## trigonal Mo2SSe3 (P3m1), Nb_Mo defect (next to 6 Se), 1-in-8 replacement
PBE+D3(BJ) results
lattice constant a: 3.264 Å
lattice constant c: 12.43 Å
mean distance from the doped site to its 6 nearest neighbours: 2.552 Å
change in volume per atom: 0.411 %

## trigonal CuSb2GaTe5 (P3m1), Bi_Te defect (site 5 of 5), 1-in-20 replacement
PBE+D3(BJ) results
lattice constant a: 4.132 Å
lattice constant c: 16.30 Å
mean distance from the doped site to its 3 nearest neighbours: 3.016 Å
change in volume per atom: 0.106 %

## rhombohedral MgSiN2 (R3m)
PBE results
lattice constant a: 3.098 Å
lattice constant c: 15.98 Å
density: 3.015 g/cm³
mean distance to the nearest neighbour: 1.794 Å
shortest distance between two atoms: 1.645 Å
lab value: MgSiN2 (Pna21): density = 3.12 g/cm³ (X-ray density, X-ray powder diffraction)

## Zn5S2Se2Te (I-4m2)
PBE results
lattice constant a: 4.046 Å
lattice constant c: 28.34 Å
density: 4.842 g/cm³
mean distance to the nearest neighbour: 2.450 Å
shortest distance between two atoms: 2.393 Å